Calculated properties

crystal	system	theory	remark	result
bare (100) face of TiN	surface Ti atom (bonded to 5 N, and to N of the adsorbate; 0.4 Å above the adsorbate-free surface's top heavy atom) beside intact adsorbed NH, surface coverage 0.86 nm⁻²	r²SCAN+rVV10	a bond of the surface opens	shortest Ti–N bond 2.19 angstrom; length of the longest titanium–nitrogen bond 2.61 angstrom; distance from surface Ti to the bonded N atom of the adsorbate 1.71 angstrom
hydroxylated monoclinic ZrO2 (-111) facet with 4.5 μ-OH groups per nm²	Ti atom (bonded to 4 N, and to O of the surface) of intact adsorbed Ti(NMe2)4, surface coverage 0.75 nm⁻²	r²SCAN+rVV10	a bond of the surface opens	shortest Ti–N bond 1.94 angstrom; length of the longest titanium–nitrogen bond 2.05 angstrom; d(Ti–O_surf) 2.42 angstrom; height above the topmost non-hydrogen atom of the adsorbate-free surface 1.5 angstrom